DFT results

Q: What does r2SCAN meta-GGA give for tetragonal CuAu2Zn (I4/mmm, #139)?
A: The Au quadrupolar coupling magnitude is 29.3 MHz and the highest Au NQR frequency is 14.7 MHz.

Q: What does r2SCAN meta-GGA give for tetragonal Mn2Au (I4/mmm, #139)?
A: The Au quadrupolar coupling magnitude is 293 MHz and the highest Au NQR frequency is 146 MHz.

Q: What does r2SCAN meta-GGA give for orthorhombic SrAu2Al (Pnma, #62)?
A: The Au quadrupolar coupling magnitude is 375 MHz and the highest Au NQR frequency is 214 MHz.

Q: What does r²SCAN+rVV10 give for trigonal KHgPaCl6 (P-31c, #163)?
A: The Hg quadrupolar coupling magnitude is 17.0 MHz and the highest Hg NQR frequency is 8.50 MHz.